Q: What does DFT (PBEsol) give for Cd6TiO8 (space group Fm-3m) (at 2 GPa)?
A: The V/N is 13.2 A^3/atom.

Task: estimate the MACE-MPA-0 (machine-learned potential) result for MgHf₂N (space group R3̄m) (C2/m symmetry prior to optimization).
Answer: ΔE (vs. R3̄m phase) 0.00 meV atom⁻¹

Q: What does DFT-LDA give for NbWGe₂Si₂ (space group C2/m)?
A: The density of states within about 0.2 eV of the Fermi energy is 0.264 states/eV per atom.

Q: What does BEEF-vdW give for CoCr₂SnO₆ (space group R3)?
A: The magnetization M is 0.30 Bohr magnetons per atom.

Q: What does DFT-LDA give for ZrTiO4 (space group Pmmm) (+2.4% uniaxial strain along [010], other dimensions held)?
A: The harmonic mean of the directional hole effective masses is 2.429 m_0.

Task: estimate the r2SCAN meta-GGA result for gamma-MoC ((0001) biaxial strain, ε = +0.75%).
Answer: V/N 10.5 A^3/atom

Task: estimate the MACE-MPA-0 (machine-learned potential) result for La₂Pd₂Ag (space group Cmmm).
Answer: V/N 25.1 A^3/atom

Q: What does DFT-LDA give for ilmenite-type ZnTiO₃ ((0001) biaxial strain, ε = +3%)?
A: The calculated electronic band gap is 3.03 eV.
Measurements on unstrained ZnTiO3 (R-3) find a band gap of 3.1 eV.

Task: estimate the r2SCAN meta-GGA result for Pd₂Ge (space group I4/mmm).
Answer: mass density 9.592 g/cc, average nearest-neighbor distance 2.527 Å, unit-cell parameter a 4.002 Å, unit-cell parameter c 6.172 Å and minimum pair distance r_min around Pd sites 2.527 Å
Experiment gives Pd2Ge (Fe2P type, P-62m) a density of 10.69 g/cm³ (X-ray density).

Task: estimate the r2SCAN meta-GGA result for RbK₂Cu₃As₂ (space group R3̄m).
Answer: θ_D from the mean sound velocity 208.3 K

Q: What does DFT (PBEsol) give for Sr₄Ag₃Sn (space group Pmm2) (ε_biax = +3% in the (001) plane, all other strains zero)?
A: The density of states within about 0.2 eV of the Fermi energy is 0.710 states/eV per atom and the average in-plane normal stress (+ tensile, − compressive) is 1.911 GPa.

Q: What does SCAN+rVV10 give for Ca₂LaInS₄ (space group P2/m) (ε_biax = +2.4% in the (001) plane, all other strains zero)?
A: The calculated lowest direct band-gap energy E_dir is 0.960 eV.

Task: estimate the HSE06 hybrid DFT result for Cd2SeTe (space group P3m1) (+3% shear strain between [0001] and [11-20]).
Answer: average nearest-neighbor distance 2.707 Å, shortest Te–neighbor distance in the first coordination shell 2.796 Å and longest Te bond length in the first coordination shell 2.846 Å

Task: estimate the DFT (PBEsol) result for Ti₃W₂ (space group R3̄m).
Answer: calculated electronic band gap 0.00 eV

Q: What does HSE06 hybrid DFT give for WSe₃O₁₂ (space group C2) (+1% [001] uniaxial strain)?
A: The calculated lowest direct band-gap energy E_dir is 1.591 eV, the energy relative to the unstrained structure is 0.684 meV atom⁻¹ and the uniaxial stress (tension positive) is 2.686 GPa.

Q: What does SevenNet-0 (machine-learned potential) give for KPbTa₂O₆ (space group Fm3̄m) (+1% [110] uniaxial strain)?
A: The energy relative to the unstrained structure is 0.806 meV atom⁻¹ and the uniaxial stress (tension positive) is 1.946 GPa.

Q: What does rev-vdW-DF2 give for Sn₅S₆Te₄ (space group P3m1) ((0001) biaxial strain, ε = +0.8%)?
A: The calculated electronic band gap is 0.00 eV.

Task: estimate the PBEsol+DMFT result for Cr3Fe (space group Cmcm).
Answer: highest long-lived on-site d-electron moment in the paramagnetic (PM) phase 0.955 μ_B, largest equal-time local magnetic moment of any d shell 2.010 μ_B and quasiparticle mass enhancement factor m*/m_b 1.818

Task: estimate the DFT (PBEsol) result for Li₂CdSn (space group Fm3̄m).
Answer: V/N 18.1 A^3/atom

Task: estimate the vdW-DF-cx result for Au₂AgSn (space group P4/mmm).
Answer: V/N 19.1 A^3/atom

Task: estimate the DFT (PBEsol) result for TiCo₆Si₅ (space group Cmmm).
Answer: unit-cell parameter a 3.991 Å, unit cell dimension b 12.06 Å, unit-cell parameter c 5.344 Å, mass density 6.996 g/cc, average nearest-neighbor distance 2.362 Å and shortest Ti–neighbor distance in the first coordination shell 2.439 Å

Task: estimate the DFT (PBEsol) result for LiIn₃P₂Te₂ (space group P4̄m2) (remark: doubtful).
Answer: unit-cell parameter c 12.48 Å and mean distance d_avg of the 4 nearest atoms from the Li site 2.694 Å

Q: What does r2SCAN meta-GGA give for Ir8Ni3 (space group C2/m)?
A: The unit-cell parameter a is 8.449 Å, the unit cell dimension b is 3.738 Å, the unit-cell parameter c is 9.622 Å, the mass density is 19.36 g/cc, the average nearest-neighbor distance is 2.641 Å and the angle between the a and c axes of the conventional cell is 104.6 °.

Q: What does DFT (PBEsol) give for Ni₂Co₄Al₃ (space group P3̄m1)?
A: The compression modulus is 185 GPa.